DFT results

[DFT (PBE)] Ni3O2F4 [Pmn21] (remark: not the ground state): enthalpy of formation = -1.30 eV atom⁻¹
[DFT (PBE)] rhombohedral La₂NP [R3̄m], +1% biaxial strain in the (0001) plane: cell length a = 4.025 Å, c lattice constant = 19.77 Å, crystal density = 5.797 g/cm^3, avg. NN distance r_NN = 2.797 Å, shortest N–neighbor distance in the first coordination shell = 2.742 Å, longest center-to-vertex distance in the N coordination polyhedron = 2.742 Å
[WC] monoclinic MoSi₃C₄ [Cm] (remark: doubtful: the average over energy may be far from the value at the Fermi level itself, and can even change the other way): density of states within about 0.4 eV of the Fermi energy = 0.235 states/eV per atom
[MACE-MPA-0 (machine-learned potential)] orthorhombic KScHf₂O₆ [Amm2]: volume per atom = 14.1 Å3/atom
[PBEsol+D3(BJ)] Na2HCl [R-3m], -2.4% biaxial strain in the (0001) plane: volume per atom = 16.7 Å3/atom
[DFT (PBEsol)] tetragonal InLiO [P4/mmm], -0.75% biaxial strain in the (001) plane: cell length a = 2.961 Å, c lattice constant = 4.468 Å, crystal density = 5.841 g/cm^3, avg. NN distance r_NN = 2.140 Å, shortest In–neighbor distance in the first coordination shell = 2.234 Å, longest center-to-vertex distance in the In coordination polyhedron = 2.234 Å
[r2SCAN meta-GGA] tetragonal La₂NiSiTe₆ [P4/mmm]: enthalpy of formation = -0.62 eV atom⁻¹
[r2SCAN meta-GGA] rhombohedral Cr₂FeCoO₆ [R3], +1% biaxial strain in the (11-20) plane: largest single-site spin moment (m_max) = 3.879 Bohr magnetons
[DFT (PBE)] tetragonal SnCd₂Se₃ [I4/mmm]: density of states within about 0.2 eV of the Fermi energy = 0.191 states/eV per atom
[DFT (PBE)] rhombohedral CaCNSb [R3m], at 0.5 GPa: volume per atom = 23.7 Å3/atom
[SevenNet-l3i5 (machine-learned potential)] AuCrO2 [R-3m] (remark: not the ground state; without LO-TO splitting): ω_max(Γ) = 560 cm^-1
[DFT (PBEsol)] tetragonal TaMoN [P4/nmm]: cell length a = 3.068 Å, c lattice constant = 7.752 Å, crystal density = 13.24 g/cm^3, avg. NN distance r_NN = 2.169 Å; vs experimental value: a = 3.081, c = 7.8 Å (Z phase, filled θ-CuTi type)
[r2SCAN meta-GGA] cubic ordered Mg₀.₇₅Zn₀.₂₅Se [P4̄3m]: electron band mass = 0.20 m_0
[DFT (PBEsol)] kutnahorite (CaMnC₂O₆): crystal density = 3.226 g/cm^3, avg. NN distance r_NN = 1.488 Å, cell length a = 4.878 Å, c lattice constant = 16.11 Å, average of the 6 shortest interatomic distances from the Mn site = 2.160 Å; vs experimental value: density = 3.12 g/cm³ (kutnohorite), a = 4.88, c = 16.36 Å (kutnahorite)
[DFT (PBE)] rhombohedral ordered Sn₀.₅Ge₀.₂₅Si₀.₂₅ [R3m]: volume per atom = 29.1 Å3/atom
[AM05] tetragonal V₂WC₃ [I4/mmm] (remark: doubtful: it includes the strain energy of another functional's geometry): enthalpy of formation = -0.26 eV atom⁻¹